First-principles data

| Crystal | Space group | Functional | Result |
|---|---|---|---|
| Ag2MgGeTe4 | I-42m, #121 | HSE06 | theoretical bandgap energy 0.81 eV |
| Sc2Pd | P-62m | r²SCAN | avg. Im ε_inter for λ from 800 to 2500 nm 25 |